First-principles data

| Formula | Symmetry | System | Functional | Remark | Result | measured |
|---|---|---|---|---|---|---|
| Cd4Hg2S3Se3 | Pmm2, no. 25 | - | hybrid DFT (HSE06) | - | calculated largest E_g near the Fermi energy 1.111 eV; calculated occupied-unoccupied gap 1.111 eV | - |
| La3SbO3 | C2/m, no. 12 | substitutional Ge impurity at the Sb site, 16.7% Ge doping | hybrid DFT (HSE06) | doubtful: a missing or small moment may come from starting with too little spin, or none | calculated largest E_g near the Fermi energy 0.870 eV; total magnetic moment per cell 0.000 Bohr magnetons; max. atomic spin moment m_s 0.000 Bohr magnetons | - |
| CuBC4N4 | P-43m | - | hybrid DFT (HSE06) | - | calculated largest E_g near the Fermi energy 4.837 eV; calculated occupied-unoccupied gap 4.837 eV | - |
| Chevrel-phase Mo3Te4 | - | substitutional Cr impurity at the Mo site, site fraction 1/12 | hybrid DFT (HSE06) | - | calculated largest E_g near the Fermi energy 0.696 eV; calculated occupied-unoccupied gap 0.000 eV | undoped Mo3Te4 (hR15, R-3): band gap 0 eV (a metal, no gap) |
| Ba2ScRuO6 | Fm-3m, no. 225 | - | r²SCAN+D3(BJ) | not the ground state | calculated largest E_g near the Fermi energy 0.639 eV; calculated occupied-unoccupied gap 0.639 eV | - |
| glaserite-type Rb3LuP2O8 | - | - | DFT (PBEsol) | - | calculated largest E_g near the Fermi energy 4.775 eV; calculated occupied-unoccupied gap 4.775 eV | - |
| Hg3Zn5Te8 | Cm | neutral Te vacancy (site 3 of 6), 32-atom cell | hybrid DFT (HSE06) | - | calculated largest E_g near the Fermi energy 1.379 eV; calculated occupied-unoccupied gap 1.379 eV | - |
| Ga2Al2PAs3 | Cm, no. 8 | - | DD-RSH-CAM | - | calculated largest E_g near the Fermi energy 2.076 eV; calculated occupied-unoccupied gap 2.076 eV | - |
| cubic BaSnO3 | Pm-3m, no. 221 | substitutional Se impurity at the Sn site, site fraction 1/8 | DD-r²SCANH | - | calculated largest E_g near the Fermi energy 3.878 eV; calculated occupied-unoccupied gap 3.878 eV | undoped BaSnO3 (cubic perovskite, Pm-3m): band gap 3.0 eV (indirect, approximate) |
| alpha-cristobalite SiO2 | - | neutral interstitial Si, calculated in a cell of 24 atoms | hybrid DFT (HSE06) | - | calculated largest E_g near the Fermi energy 3.043 eV; calculated occupied-unoccupied gap 2.434 eV | undoped SiO2 (phase not stated): band gap 9.2 eV |
| In5GaP2As4 | P3m1, no. 156 | - | LC-ωPBE | - | calculated largest E_g near the Fermi energy 4.760 eV; calculated occupied-unoccupied gap 4.760 eV | - |
| Cd4Zn4S7Te | Pm, no. 6 | - | DFT (r2SCAN) | - | calculated largest E_g near the Fermi energy 0.876 eV; calculated occupied-unoccupied gap 0.876 eV | - |